Task: estimate the PET-OMat-S (machine-learned potential) result for In4AlGa3P4As4 [P1, no. 1].
Answer: ΔEf -0.3 eV per atom

Task: estimate the SCAN result for Pt5S2Se8 [P-3m1, no. 164] (remark: doubtful: it includes the strain energy of another functional's geometry).
Answer: ΔEf -0.5 eV per atom

Task: estimate the DFT-PBEsol result for Ti2Mo5 [C2/m, no. 12].
Answer: ΔEf -0.1 eV per atom

Q: What does PET-OMAD-S (machine-learned potential) give for In4AlP4As [R3m, no. 160]?
A: The ΔEf is -0.3 eV per atom.

Q: What does r2SCAN+rVV10 give for NbMoS4 [Cm, no. 8] (remark: doubtful: it includes the strain energy of another functional's geometry)?
A: The ΔEf is -1.2 eV per atom.

Task: estimate the PBE+D3(BJ) result for Sn2Ge3Si3 [P3m1, no. 156].
Answer: ΔEf 0.1 eV per atom

Q: What does SevenNet-l3i5 (machine-learned potential) give for MnFeNi2 [P4/mmm, no. 123]?
A: The ΔEf is -0.1 eV per atom.

Q: What does SevenNet-0 (machine-learned potential) give for Si6CGe5 [Cm, no. 8]?
A: The ΔEf is 0.1 eV per atom.